Calculated properties

With DFT (PBEsol), we obtain for polar Pca2₁ Hf₀.₅Zr₀.₅O₂ containing Gd on 6.25% of cation sites together with compensating O-site vacancies on 1.56% of O sites (ε_biax = +1%, (111) film, one Hf₁₅Zr₁₅Gd₂O₆₃ SQS, monodomain, axes: 1 long, 3 along P (P = 0 in fluorite)) (remark: not checked against measurements) a piezoelectric stress coefficient e33 of -1.25 C/m2, a piezoelectric stress coefficient e31 of -1.57 C/m2, a piezoelectric stress coefficient e32 of -1.58 C/m2, a piezoelectric stress coefficient e15 of -0.25 C/m2 and a piezoelectric stress coefficient e24 of 0.71 C/m2.